DFT results

Crystal  Case  Functional  Remark  Result
RuAl(001)/BaTiO₃(001)/RuAl(001) capacitor (P4mm film, Ru-terminated electrodes) under short-circuit boundary conditions  16 cation planes thick, ending in TiO2 below and BaO above, CsCl-type RuAl strained to fit the film, abrupt single-domain model  r²SCAN+rVV10  not checked against measurements; the electrode is strained by up to 5.9%; carriers spilled into the film in r2SCAN+rVV10, so barriers and fields reflect a pinned band edge, not the interface  polarisation-induced change in mean electron barrier Δφn (both interfaces, up state minus down state) 0.30 eV; top-electrode voltage that equalises the energies of the two polarisation states (to first order) -0.29 V
symmetric [12̄10] tilt GB on the (202̄3) plane in hcp Re  -  r2SCAN  not checked against measurements  W_sep (work of separation) 5.82 J m⁻²